Calculated properties

## TiNbRu₄Al₂ (space group R3̄m), neutral interstitial C (Cᵢ), 32-atom cell, from the pure elements
PBE results
formation energy: 1.28 eV

## YGa₃ (space group P6₃/mmc), neutral Y vacancy defect (Vac_Y), 24-atom cell, Ga-rich
MACE-MPA-0 (machine-learned potential) results
formation energy: 0.51 eV

## GaAlSb₂ (space group P3m1), neutral Ga-on-Sb antisite defect (Ga_Sb) (site 6 of 6), 36-atom cell, from the pure elements
PET-OMat-S+D3(BJ) (machine-learned potential) results
formation energy: 1.08 eV

## ZnZr₂ (space group I4/mmm), neutral Zn vacancy defect (Vac_Zn), 27-atom cell, Zn-rich
r2SCAN+rVV10 results
remark: doubtful: it includes the strain energy of another functional's geometry
formation energy: 1.35 eV

## Ti₂CuAl (space group Cmmm), neutral Ti-on-Al antisite defect (Ti_Al), 32-atom cell, from the pure elements
PET-OMat-S (machine-learned potential) results
formation energy: 1.15 eV

## Ti₂NO (space group R3̄m), neutral N vacancy defect (Vac_N), 28-atom cell, from the pure elements
PET-OMAD-S (machine-learned potential) results
formation energy: 3.29 eV

## CoNiSi₂ (space group P2₁), neutral Si vacancy defect (Vac_Si) (next to 4 Co, 3 Ni and 6 Si), 32-atom cell, from the pure elements
PET-OMat-S (machine-learned potential) results
formation energy: 0.40 eV

## TaMoSSe₃ (space group P3m1), neutral Ta vacancy defect (Vac_Ta), 24-atom cell, from the pure elements
rev-vdW-DF2 results
remark: doubtful: it includes the strain energy of another functional's geometry
formation energy: 3.44 eV